| Formula | Space group | System | Functional | Remark | Result |
|---|---|---|---|---|---|
| monoclinic ZrO₂ | #14 | substitutional aluminum on the zirconium site neighboring substitutional germanium on the zirconium site, charge -3, atom: Ge with 3 O at 1.97 to 2.02 Å, part of the defect | r2SCAN meta-GGA | - | Bader charge of Ge (ground state) 1.39 e |
| NO adsorbed on Al/Ru-terminated RuAl(110) | - | simulation cell of 1.01 nm² in the surface plane | rev-vdW-DF2 | not checked against measurements | mean adsorption energy per adsorbate (negative if bound) (13.8 per nm²) -1.99 eV |